With r²SCAN, we obtain for DyFeGe$_2$ (space group P2$_1$/m, #11) a states at the Fermi level per eV per atom of its element (Dy 5d) of 0.48, a states at the Fermi level per eV per atom of its element (Fe 3d) of 0.81, a states at the Fermi level per eV per atom of its element (Ge 4s) of 0.031 and a states at the Fermi level per eV per atom of its element (Ge 4p) of 0.21.